Computed values

Within r2SCAN, a Ga atom (bonded to 4 O; 2.20 Å from the defect) at an O vacancy (charge +2; the missing O was bonded to 2 Ga and 1 Zn; nearest metals Ga at 2.0 Å, Ga at 2.1 Å, Zn at 2.1 Å, Ga at 2.2 Å and Ga at 3.2 Å) in amorphous Ga-Zn mixed oxide with a molar Ga-to-Zn ratio of 1:1 (remark: not checked against measurements; a learned potential made the glass; includes a lasting rearrangement of the glass; without the cell's charged background, about 0.2 eV higher per unit of positive charge; with the core hole its sign may differ) is found to have an initial-state contribution to the Ga 1s binding energy shift from the average over Ga atoms in the defect-free film of -0.12 eV and a Ga 1s binding energy shift without final-state effects, relative to the same atom in the absence of the defect of -0.35 eV.

Within r2SCAN, a Ga atom (bonded to 4 O; 3.76 Å from the defect) at an O vacancy with two H 2.7 and 4.2 Å away (charge +2; as one H on metal and a hydroxyl; the missing O was bonded to 3 Ga; the metals nearest to the vacant site are Ga at 2.0 Å, Ga at 2.1 Å, Ga at 2.4 Å, Ga at 2.8 Å and Ga at 3.4 Å) in amorphous Ga-Zn mixed oxide with a molar Ga-to-Zn ratio of 5:1 (remark: not checked against measurements; a learned potential made the glass; without the cell's charged background, about 0.2 eV higher per unit of positive charge; with the core hole its sign may differ) is found to have an initial-state contribution to the Ga 1s binding energy shift from the average over Ga atoms in the defect-free film of 0.07 eV and a Ga 1s binding energy shift without final-state effects, relative to the same atom in the absence of the defect of 0.27 eV.

A Ga atom (bonded to 4 O; to 5 O without the defect; 2.78 Å from the defect) at interstitial H (charge -1; as a hydroxyl; nearest metals Ga at 2.4 Å, Ga at 2.6 Å, Ga at 2.6 Å, Ga at 2.7 Å and Ga at 2.8 Å) in non-crystalline Ga₂O₃ was studied in r2SCAN (remark: not checked against measurements; a learned potential made the glass; metals trap two of the electrons; includes a lasting rearrangement of the glass; without the cell's charged background, about 0.2 eV higher per unit of positive charge; with the core hole its sign may differ), where its initial-state contribution to the Ga 1s binding energy shift from the average over Ga atoms in the defect-free film equals 0.30 eV and its Ga 1s binding energy shift without final-state effects, relative to the same atom in the absence of the defect equals 0.23 eV.

A Ga atom (bonded to 4 O; 3.90 Å from the defect) at an O vacancy holding one H (charge -1; as H on metal; the missing O was bonded to 1 In, 1 Ga and 2 Zn; nearest metals Zn at 1.6 Å, Zn at 1.8 Å, Ga at 2.2 Å, In at 2.3 Å and Zn at 2.6 Å) in amorphous multicomponent oxide with In, Ga and Zn cations in a mole ratio of 1:3:6 was studied in r2SCAN (remark: not checked against measurements; a learned potential made the glass; it may ionize in a larger cell; metals trap two of the electrons, and in HSE06 such forms are almost never as stable as charge +1; without the cell's charged background, about 0.2 eV higher per unit of positive charge; with the core hole its sign may differ), where its initial-state contribution to the Ga 1s binding energy shift from the average over Ga atoms in the defect-free film equals -0.23 eV and its Ga 1s binding energy shift without final-state effects, relative to the same atom in the absence of the defect equals -0.28 eV.

A Ga atom (bonded to 4 O; 3.85 Å from the defect) at an O vacancy holding one H (charge -1; as H on metal; the missing O was bonded to 2 Ga and 1 Zn; nearest metals Ga at 1.6 Å, Zn at 1.8 Å, Ga at 3.1 Å, Zn at 3.4 Å and Ga at 3.5 Å) in amorphous Ga-Zn mixed oxide with a molar Ga-to-Zn ratio of 2:1 was studied in r2SCAN (remark: not checked against measurements; a learned potential made the glass; metals trap two of the electrons; without the cell's charged background, about 0.2 eV higher per unit of positive charge; with the core hole its sign may differ), where its initial-state contribution to the Ga 1s binding energy shift from the average over Ga atoms in the defect-free film equals -0.05 eV and its Ga 1s binding energy shift without final-state effects, relative to the same atom in the absence of the defect equals -0.11 eV.

Within r2SCAN, a Ga atom (bonded to 4 O; 2.66 Å from the defect) at an O vacancy holding one H (charge +1; as H on metal; the missing O was bonded to 4 Ga; nearest metals Ga at 1.9 Å, Ga at 2.1 Å, Ga at 2.5 Å, Ga at 2.7 Å and Ga at 3.0 Å) in amorphous In-Ga mixed oxide with a molar In-to-Ga ratio of 1:5 (remark: not checked against measurements; a learned potential made the glass; the structure isn't a minimum in HSE06; includes a lasting rearrangement of the glass; without the cell's charged background, about 0.2 eV higher per unit of positive charge; with the core hole its sign may differ) is found to have an initial-state contribution to the Ga 1s binding energy shift from the average over Ga atoms in the defect-free film of -0.21 eV and a Ga 1s binding energy shift without final-state effects, relative to the same atom in the absence of the defect of -0.17 eV.

Within r2SCAN, a Ga atom (bonded to 4 O; 3.68 Å from the defect) at an O vacancy holding one H (charge -1; as H on metal; the missing O was bonded to 1 In, 1 Ga and 1 Zn; nearest metals Zn at 1.7 Å, Ga at 1.9 Å, In at 2.6 Å, Ga at 3.0 Å and Ga at 3.4 Å) in amorphous In-Ga-Zn oxide (In:Ga:Zn = 1:2:1) (remark: not checked against measurements; a learned potential made the glass; it may ionize in a larger cell; metals trap two of the electrons, and in HSE06 such forms are almost never as stable as charge +1; without the cell's charged background, about 0.2 eV higher per unit of positive charge; with the core hole its sign may differ) is found to have an initial-state contribution to the Ga 1s binding energy shift from the average over Ga atoms in the defect-free film of -0.38 eV and a Ga 1s binding energy shift without final-state effects, relative to the same atom in the absence of the defect of -0.23 eV.

Within r2SCAN, a Ga atom (bonded to 4 O; 3.16 Å from the defect) at interstitial H (charge +1; as a hydroxyl; nearest metals Ga at 2.5 Å, In at 2.6 Å, Ga at 2.7 Å, In at 2.9 Å and Ga at 2.9 Å) in amorphous multicomponent oxide with In, Ga and Zn cations in a mole ratio of 2:3:1 (remark: not checked against measurements; a learned potential made the glass; without the cell's charged background, about 0.2 eV higher per unit of positive charge; with the core hole its sign may differ) is found to have an initial-state contribution to the Ga 1s binding energy shift from the average over Ga atoms in the defect-free film of -0.09 eV and a Ga 1s binding energy shift without final-state effects, relative to the same atom in the absence of the defect of -0.09 eV.

A Ga atom (neighbours O at 1.82, 1.85, 1.85 and 1.87 Å; nearest metal Ga at 3.06 Å) in amorphous multicomponent oxide with In, Ga and Zn cations in a mole ratio of 1:1:2 (no defects, quench #7) was studied in r2SCAN (remark: not checked against measurements; a learned potential made the glass), where its initial-state contribution to the Ga 1s binding energy shift from the average over Ga atoms in the defect-free film equals -0.01 eV.

Within r2SCAN, a Ga atom (bonded to 5 O; 3.77 Å from the defect) at interstitial H (charge -1; as H on metal; nearest metals Zn at 1.7 Å, Zn at 1.8 Å, Ga at 3.1 Å, Zn at 3.1 Å and Ga at 3.2 Å) in amorphous multicomponent oxide with In, Ga and Zn cations in a mole ratio of 3:2:1 (remark: not checked against measurements; a learned potential made the glass; usually not the lowest form at this charge; without the cell's charged background, about 0.2 eV higher per unit of positive charge; with the core hole its sign may differ) is found to have an initial-state contribution to the Ga 1s binding energy shift from the average over Ga atoms in the defect-free film of -0.12 eV and a Ga 1s binding energy shift without final-state effects, relative to the same atom in the absence of the defect of -0.11 eV.

Within r2SCAN, a Ga atom (bonded to 5 O; to 6 O without the defect; 2.21 Å from the defect) at an O vacancy holding two H (charge +2; as one H on metal and a hydroxyl; the missing O was bonded to 1 In, 1 Ga and 2 Zn; nearest metals Zn at 1.9 Å, Zn at 2.0 Å, Ga at 2.2 Å, In at 2.4 Å and Ga at 3.5 Å) in amorphous multicomponent oxide with In, Ga and Zn cations in a mole ratio of 1:4:1 (remark: not checked against measurements; a learned potential made the glass; the structure isn't a minimum in HSE06; without the cell's charged background, about 0.2 eV higher per unit of positive charge; with the core hole its sign may differ) is found to have an initial-state contribution to the Ga 1s binding energy shift from the average over Ga atoms in the defect-free film of 0.45 eV and a Ga 1s binding energy shift without final-state effects, relative to the same atom in the absence of the defect of 0.11 eV.

Within r2SCAN, a Ga atom (bonded to 4 O; 3.15 Å from the defect) at an O vacancy holding one H (charge -1; as H on metal; the missing O was bonded to 1 In and 2 Ga; nearest metals In at 1.5 Å, Ga at 2.1 Å, Ga at 2.1 Å, In at 3.2 Å and Ga at 3.4 Å) in amorphous In-Ga mixed oxide with a molar In-to-Ga ratio of 2:1 (remark: not checked against measurements; a learned potential made the glass; the structure isn't a minimum in HSE06; it may ionize in a larger cell; metals trap two of the electrons, and in HSE06 such forms are almost never as stable as charge +1; without the cell's charged background, about 0.2 eV higher per unit of positive charge; with the core hole its sign may differ) is found to have an initial-state contribution to the Ga 1s binding energy shift from the average over Ga atoms in the defect-free film of 0.01 eV and a Ga 1s binding energy shift without final-state effects, relative to the same atom in the absence of the defect of -0.25 eV.

A Ga atom (bonded to 4 O; 3.70 Å from the defect) at an O vacancy holding two H (charge 0; as two H on metals; the missing O was bonded to 3 Ga; nearest metals Ga at 1.9 Å, Ga at 2.3 Å, Ga at 2.7 Å, Ga at 3.0 Å and Ga at 3.3 Å) in amorphous In-Ga mixed oxide with a molar In-to-Ga ratio of 1:2 was studied in r2SCAN (remark: not checked against measurements; a learned potential made the glass; includes a lasting rearrangement of the glass; with the core hole its sign may differ), where its initial-state contribution to the Ga 1s binding energy shift from the average over Ga atoms in the defect-free film equals -0.44 eV and its Ga 1s binding energy shift without final-state effects, relative to the same atom in the absence of the defect equals -0.17 eV.

A Ga atom (with a share of the trapped electrons; neighbours O at 1.83, 1.88 and 1.97 Å; nearest metal Ga at 2.42 Å; 1.53 Å from the defect) at an O vacancy (charge 0; the missing O was bonded to 2 Ga and 1 Zn; nearest metals Ga at 1.3 Å, Ga at 1.5 Å, Zn at 2.6 Å, Zn at 3.1 Å and Zn at 3.1 Å) in amorphous Ga-Zn mixed oxide with a molar Ga-to-Zn ratio of 1:5 was studied in r2SCAN (remark: not checked against measurements; a learned potential made the glass; with the core hole its sign may differ), where its initial-state contribution to the Ga 1s binding energy shift from the average over Ga atoms in the defect-free film equals -0.07 eV and its Ga 1s binding energy shift without final-state effects, relative to the same atom in the absence of the defect equals 0.15 eV.

Within r2SCAN, a Ga atom (bonded to 4 O; 3.39 Å from the defect) at interstitial H (charge -1; as H on metal; nearest metals Ga at 1.6 Å, In at 2.3 Å, In at 3.0 Å, Ga at 3.4 Å and In at 3.5 Å) in amorphous In-Ga mixed oxide with a molar In-to-Ga ratio of 3:1 (remark: not checked against measurements; a learned potential made the glass; usually not the lowest form at this charge; includes a lasting rearrangement of the glass; without the cell's charged background, about 0.2 eV higher per unit of positive charge; with the core hole its sign may differ) is found to have an initial-state contribution to the Ga 1s binding energy shift from the average over Ga atoms in the defect-free film of 0.10 eV and a Ga 1s binding energy shift without final-state effects, relative to the same atom in the absence of the defect of -0.16 eV.

Within r2SCAN, a Ga atom (bonded to 4 O; 3.54 Å from the defect) at an O vacancy with one H 3.7 Å away (charge +1; as H on metal; the missing O was bonded to 3 In and 2 Zn; the metals nearest to the vacant site are Zn at 2.2 Å, In at 2.2 Å, In at 2.3 Å, In at 2.5 Å and Zn at 2.5 Å) in amorphous multicomponent oxide with In, Ga and Zn cations in a mole ratio of 2:1:3 (remark: not checked against measurements; a learned potential made the glass; without the cell's charged background, about 0.2 eV higher per unit of positive charge; with the core hole its sign may differ) is found to have an initial-state contribution to the Ga 1s binding energy shift from the average over Ga atoms in the defect-free film of 0.21 eV and a Ga 1s binding energy shift without final-state effects, relative to the same atom in the absence of the defect of 0.01 eV.

Within r2SCAN, a Ga atom (bonded to 4 O; 3.57 Å from the defect) at an O vacancy (charge 0; the missing O was bonded to 1 In and 2 Ga; nearest metals Ga at 1.5 Å, In at 1.6 Å, Ga at 2.6 Å, Ga at 3.3 Å and In at 3.4 Å) in amorphous In-Ga mixed oxide with a molar In-to-Ga ratio of 1:1 (remark: not checked against measurements; a learned potential made the glass; with the core hole its sign may differ) is found to have an initial-state contribution to the Ga 1s binding energy shift from the average over Ga atoms in the defect-free film of -0.01 eV and a Ga 1s binding energy shift without final-state effects, relative to the same atom in the absence of the defect of 0.00 eV.